Calculated properties

Within DFT-PBE, CuRuRhNi (F-43m) (on the lattice of CuRuCoNi) is found to have a magnetization M of 0.00 μ_B/atom.

Within r²SCAN+rVV10, orthorhombic Al<sub>3</sub>PAs<sub>2</sub> (Imm2) is found to have an atomic volume of 21.9 Å3/atom.

A sheet of NiO was studied in revPBE, where its magnetization M equals 0.62 μ_B/atom.

Within PET-OMAD-S+D3(BJ) (machine-learned potential), rhombohedral Na<sub>2</sub>TeCl<sub>3</sub>Br<sub>3</sub> (R3m) (remark: without LO-TO splitting) is found to have a highest Γ-point phonon frequency of 269 1/cm.